Crystal, System, Theory, Remark, Indium-115 quadrupolar coupling C_Q [MHz]
a-InGaZnO₄ at a low density of 5.53 g/cm³, "In atom (bonded to 5 O; 2.94 Å from the defect) at interstitial H (charge -1; as H on metal; nearest metals In at 1.7 Å, Ga at 2.9 Å, In at 2.9 Å, Ga at 3.4 Å and Ga at 3.5 Å)", LAK on r²SCAN geometries, "such values missed their lab check, which had only other elements; a learned potential made the glass; usually not the lowest form at this charge; includes a lasting rearrangement of the glass", -190